Pd4IrMg5 (P4/mmm), (101) surface plane, 9.3 Å thick film | PBEsol | surface energy: 1.8 J/m2
CoRuY2 (Fm-3m), (110) surface plane, 14.1 Å thick film | SevenNet-l3i5 (machine-learned potential) | surface energy: 0.9 J/m2
CoMn2 (I41/amd), (001) surface plane, 10.4 Å thick film | MACE-MPA-0 (machine-learned potential) (remark: not the ground state) | surface energy: 2.4 J/m2
Rb2K2CdP2 (R-3m), (11-20) surface, 14.5 Å film | r2SCAN | surface energy: 0.3 J/m2